When an atomically thin sheet of In2Ga4Se3S3 is calculated with PBEsol+D3(BJ) (remark: doubtful: it includes the strain energy of another functional's geometry), the energy of mixing from In2SeS and Ga2SeS as such sheets is 11.55 meV/atom. When a substitutional C impurity at the N site (site 5 of 6) in ordered In0.5Al0.5N (P3m1) (16.7% C) is calculated with PBE+D3(BJ) (remark: doubtful), the net spin moment of the cell is 0.211 μB and the largest spin moment on one atom is 0.099 μB. When Zn4SO3 (P-43m) is calculated with PET-OMAD-S+D3(BJ) (machine-learned potential), the volume is 13.1 Å³ per atom. We ran MACE-MPA-0 (machine-learned potential) on ordered Ga0.75Al0.25N(11-20) (P3m1) (4.7 Å film) and found that its surface energy is 1.75 J/m². We ran GGA-PBEsol on ScNbSi2 (Pmn2_1) and found that its lowest optical phonon at the zone centre (negative if imaginary) is 154.7 cm⁻¹. We ran GGA-PBEsol on neutral antisite Sb on the Ga sublattice (site 4 of 4) in Ga4Al3Sb7 (R3m) (42-atom cell) (remark: doubtful: it relaxed to a cell whose proportions differ from the given one's by over 8%) and found that its net spin moment of the cell is 0.303 μB and its largest spin moment on one atom is 0.024 μB. We ran GGA-PBEsol on Ga2InP2As (Cm) and found that its lattice constant a is 6.921 Å, its lattice constant b is 12.01 Å and its lattice constant c is 3.978 Å. When Co2NiSi6(100) (Immm) (3.8 Å film) is calculated with GGA-PBE (remark: doubtful: it includes the strain energy of another functional's geometry), the surface energy is 1.53 J/m². When the (11-20) surface of Pb2SSe (R-3m) (8.5 Å film) is calculated with GGA-PBE (remark: doubtful: it includes the strain energy of another functional's geometry), the surface energy is 0.25 J/m². When In4NP2As (R3m) is calculated with GGA-PBE, the lattice constant a is 4.090 Å, the lattice constant c is 40.45 Å, the density is 5.186 g/cm³, the mean distance to the nearest neighbour is 2.447 Å and the shortest distance between two atoms is 2.189 Å. When SnBiSbTe4 (R3m) is calculated with optB88-vdW, the calculated smallest direct gap is 0.259 eV. When Co3Cu (Pm-3m) is calculated with TPSS (remark: doubtful: it includes the strain energy of another functional's geometry), the formation energy is 0.12 eV per atom. We ran r²SCAN on ordered Sn0.5Ge0.25Si0.25(11-20) (R3m) (8.5 Å film, hydrogen-capped) and found that its calculated band gap is 0.96 eV. When zincblende aluminium nitride(110) (7.7 Å film) is calculated with GGA-PBEsol, the ionization potential is 5.53 eV. As measured, AlN (P63mc) has an ionisation energy of 9.5 eV (air-exposed epitaxial film, unchanged after sputter and anneal, synchrotron ARUPS). We ran GGA-PBEsol on ZrTi2N3(010) (Immm) (4.4 Å film) and found that its surface energy is 1.52 J/m². We ran GGA-PBE on a substitutional Sn impurity at the Ti site in VTiCN (R3m) (25% Sn) and found that its density of states within about 0.4 eV of the Fermi level is 0.497 states/eV per atom. We ran HSE03 on ZnInAlO4(11-20) (R3m) (4.9 Å film) and found that its electron affinity is 4.04 eV. When nickel monosilicide(110) (Pmmn) (8.8 Å film) is calculated with GGA-PBEsol, the surface energy is 1.16 J/m². We ran SevenNet-l3i5 (machine-learned potential) on the (11-20) surface of InGaSb2 (P3m1) (4.5 Å film) and found that its surface energy is 0.29 J/m². We ran GGA-PBE on a substitutional Pb impurity at the Ag site (site 2 of 3) in Ag3Cu5O4 (P2/m) (1 in 6) (remark: doubtful) and found that its lattice constant a is 4.308 Å, its lattice constant b is 6.067 Å and its lattice constant c is 7.256 Å. When Mn2AlAs (P2_1) is calculated with GGA-PBE, the net magnetic moment is 0.98 μB per atom. We ran GGA-PBEsol on ordered Sc0.25Al0.75N (Cm) and found that its lattice constant a is 11.55 Å, its lattice constant b is 3.209 Å, its lattice constant c is 5.605 Å, its density is 3.329 g/cm³, its mean distance to the nearest neighbour is 1.912 Å and its mean distance from Sc to its 4 nearest neighbours is 2.038 Å. We ran GGA-PBE on bcc indium metal(110) (21.5 Å film) and found that its density of states within about 0.2 eV of the Fermi level is 0.454 states/eV per atom. When a substitutional Zn impurity at the Y site in Ga3YN4 (P-43m) (1 in 4) is calculated with PET-OMat-S (machine-learned potential), the substitution energy is 2.88 eV.